Computed values

AgAlLi2N2 (100) (Pmn21, #31), 8.0 Å thin film by PBE (remark: doubtful: the cells may differ in a second way, such as a distortion that only some of them made, so their differences needn't come from the stated change) → surface energy γ 0.64 J/m²
fergusonite YNbO4 (C2/c), (010) surface, 10.9 Å film by r²SCAN → surface energy γ 1.30 J/m²
Ge2MoSi4W2 (010) (Imm2, #44), 19.6 Å thin film by r²SCAN (remark: doubtful: it includes the strain energy of another functional's geometry) → surface energy γ 2.38 J/m²
PdSn (010) (Pnma, #62), 7.8 Å thin film by PET-OMat-S (machine-learned potential) → surface energy γ 0.89 J/m²
SrCd2Sb2 (P-3m1), (11-20) surface, 4.7 Å film by PET-MAD-S 1.6 (machine-learned potential) → surface energy γ 0.52 J/m²
h-BN-type magnesia (10-10), 18.1 Å thin film by LAK (remark: doubtful: it includes the strain energy of another functional's geometry) → surface energy γ 1.26 J/m²; vs measured: MgO (phase not stated): surface energy = 1.2 J/m² (single crystal, 77 K, approximate mean effective surface energy to initiate cleavage, pre-cracked and tested at -196 C, double-cantilever beam cleavage)
titania(B) (C2/m, #12), (100) surface, 17.6 Å thin film by PBE → surface energy γ 0.73 J/m²; vs measured: TiO2 (rutile, P42/mnm): mean surface energy = 2.2 J/m² (calorimetry)
Al3Ru2 (001) (I4/mmm, #139), 14.3 Å thin film by PBE → surface energy γ 1.29 J/m²
SnGe (C2/m), (100) surface, 5.4 Å film by r2SCAN+rVV10 (remark: doubtful: it includes the strain energy of another functional's geometry) → surface energy γ 0.60 J/m²
α-quartz silicon dioxide (0001), 9.2 Å thin film by r2SCAN+rVV10 (remark: doubtful: it includes the strain energy of another functional's geometry) → surface energy γ 2.60 J/m²; vs measured: SiO2 (quartz, P3121): mean surface energy = 0.78 J/m² (powder)
CsCl-type MnV (110), 6.0 Å thin film by LDA (VWN) (remark: doubtful: it includes the strain energy of another functional's geometry) → surface energy γ 3.66 J/m²
Al4As5Ga (100) (I-4, #82), 18.0 Å thin film by PBEsol → surface energy γ 1.28 J/m²